First-principles data

DFT (PBEsol) predicts that Mn on the Ru site (Mn_{Ru}) in cubic PrRu4As12 (praseodymium ruthenium arsenide) (space group Im-3) (1 of 8 replaced) has a DOS within ~0.4 eV of EF of 0.630 states/eV per atom, a spin polarization near EF of 37.98 %, a total magnetic moment per cell of 5.943 μB and a largest local spin magnetic moment μ_spin of 2.152 μB.

vdW-DF2 gives Rb substituting for Ba in Ba2IrO4 (space group I4/mmm) (1 in 10) a DOS within ~0.4 eV of EF of 0.517 states/eV per atom.

OFR2 gives Sb on the vanadium site (Sb_{V}) in cubic intermetallic VIr3 (space group Pm-3m) (1 of 8 replaced) a DOS within ~0.4 eV of EF of 0.608 states/eV per atom.

DFT (PBEsol) predicts that Al on the W site (Al_{W}) in D019 WCo3 (space group P63/mmc) (1 of 6 replaced) has a DOS within ~0.4 eV of EF of 0.976 states/eV per atom, a total magnetic moment per cell of 0.000 μB and a largest local spin magnetic moment μ_spin of 0.000 μB.

HSE06 hybrid DFT gives cubic BaFeO3 (space group Pm-3m) a DOS within ~0.4 eV of EF of 0.098 states/eV per atom, a spin polarization near EF of 93.12 % and a largest local spin magnetic moment μ_spin of 3.726 μB.

r²SCAN-L gives Pb on the In site (Pb_{In}) in tetragonal intermetallic Yb2Pd2In (space group P4/mbm) (1 of 6 replaced) (remark: doubtful) a DOS within ~0.4 eV of EF of 0.395 states/eV per atom.

rVV10 gives a neutral Pt vacancy (site 5 of 5) in Pt5SSe8Te (space group P3m1) (45-atom cell) a DOS within ~0.4 eV of EF of 0.354 states/eV per atom.

HSE06 hybrid DFT predicts that cubic Ba3BiO (barium bismuth oxide) (space group Pm-3m) (remark: doubtful) has a DOS within ~0.4 eV of EF of 0.558 states/eV per atom.

MS-B86bl predicts that As substituting for P (site 1 of 2) in Y5HfP6 (space group C2/m) (1 in 18) has a DOS within ~0.4 eV of EF of 0.175 states/eV per atom.

HSE06 hybrid DFT gives Cu on the Mg site (Cu_{Mg}) in tetragonal intermetallic Mg2In9Sn (space group P4/mmm) (1 of 4 replaced) a DOS within ~0.4 eV of EF of 0.389 states/eV per atom.

DFT-LDA gives P substituting for Te (site 3 of 3) in ZrTe3 (space group P21/m) (1 in 24) a DOS within ~0.4 eV of EF of 0.365 states/eV per atom.

optB88-vdW predicts that B2 IrAl has a DOS within ~0.4 eV of EF of 0.366 states/eV per atom.

r²SCAN+D3(BJ)+SOC predicts that tetragonal intermetallic HfRh2Zn (space group P4/mmm) has a DOS within ~0.4 eV of EF of 0.172 states/eV per atom.

HSE06 hybrid DFT predicts that Ru on the Ti site (Ru_{Ti}) in tetragonal Pb2TiNbO6 (lead titanium niobium oxide) (space group P4/mmm) (1 of 4 replaced) has a DOS within ~0.4 eV of EF of 0.128 states/eV per atom.

DFT-LDA gives As on the Te site (As_{Te}) in rhombohedral Ti2Te3 (titanium telluride) (space group R-3) (1 of 18 replaced) a DOS within ~0.4 eV of EF of 0.799 states/eV per atom.

HISS gives tetragonal Mg5Si3 (magnesium silicide) (space group I4/mcm) a DOS within ~0.4 eV of EF of 0.256 states/eV per atom.

OFR2 predicts that hexagonal Y3Sc2Sb3 (yttrium scandium antimonide) (space group P63/mcm) has a DOS within ~0.4 eV of EF of 0.815 states/eV per atom.

DFT (PBEsol) predicts that neutral antisite Cu on the Ru sublattice (Cu_{Ru}) in tetragonal Ru2CuO6 (ruthenium copper oxide) (space group P42/mnm) (36-atom supercell) has a DOS within ~0.4 eV of EF of 0.605 states/eV per atom.

TASK predicts that a neutral Pd-site vacancy (V_{Pd}) in trigonal intermetallic La2Pt3PdSn2 (space group P3m1) (32-atom supercell) has a DOS within ~0.4 eV of EF of 0.529 states/eV per atom.

HSE12 predicts that neutral interstitial Sc (Sc_{i}) in monoclinic Sc6As3PS2 (space group C2/m) (36-atom supercell) has a DOS within ~0.4 eV of EF of 0.301 states/eV per atom.

optB86b-vdW gives Mo on the Sn site (Mo_{Sn}) in zeta′-Au5Sn (1 of 4 replaced) a DOS within ~0.4 eV of EF of 0.442 states/eV per atom.

HSE06 hybrid DFT gives Hf on the Ca site (Hf_{Ca}) in tetragonal CaScSe2 (calcium scandium selenide) (space group P4/mmm) (1 of 8 replaced) a DOS within ~0.4 eV of EF of 0.305 states/eV per atom.

vdW-DF2 gives a neutral Co-site vacancy (V_{Co}) in hexagonal intermetallic Co3Ni (space group P63/mmc) (24-atom supercell) a DOS within ~0.4 eV of EF of 1.021 states/eV per atom, a spin polarization near EF of -53.45 %, a total magnetic moment per cell of 30.34 μB and a largest local spin magnetic moment μ_spin of 1.636 μB.

rVV10 gives a neutral Ba-site vacancy (V_{Ba}) (9-fold site) in hexagonal Ba5Al5P (barium aluminum phosphide) (space group P-6m2) (44-atom supercell) a DOS within ~0.4 eV of EF of 0.388 states/eV per atom.

HSE06 hybrid DFT gives Ca2Pt2In3Sn (space group Cm) a DOS within ~0.4 eV of EF of 0.301 states/eV per atom.

HSE12s gives Ba on the Ca site (Ba_{Ca}) (14-fold site) in trigonal intermetallic Ca2PdAu3In2 (space group P3m1) (1 of 8 replaced) a DOS within ~0.4 eV of EF of 0.370 states/eV per atom.

r²SCAN+SOC gives MgRh4In3 (space group I4/mmm) a DOS within ~0.4 eV of EF of 0.237 states/eV per atom.

HSE12 predicts that orthorhombic intermetallic RhPtPdSn (space group Pmmm) has a DOS within ~0.4 eV of EF of 0.570 states/eV per atom.

DFT (PBEsol) gives Bi on the Sn site (Bi_{Sn}) in orthorhombic GeSiCSn (space group Pmc21) (1 of 8 replaced) a DOS within ~0.4 eV of EF of 0.135 states/eV per atom.

DFT (PBEsol) gives O substituting for C in U2RuC2 (space group I4/mmm) (1 in 10) a DOS within ~0.4 eV of EF of 1.537 states/eV per atom, a spin polarization near EF of 28.24 %, a total magnetic moment per cell of 5.644 μB and a largest local spin magnetic moment μ_spin of 0.639 μB.

HSE06 hybrid DFT predicts that a neutral Mg-site vacancy (V_{Mg}) (next to 12 Cu, 1 In and 3 Mg) in monoclinic intermetallic Mg3Cu8In (space group Cm) (36-atom supercell) has a DOS within ~0.4 eV of EF of 0.306 states/eV per atom.

r²SCAN+D3(BJ) gives rhombohedral Ti7NbN8 (titanium niobium nitride) (space group R-3m) a DOS within ~0.4 eV of EF of 0.406 states/eV per atom.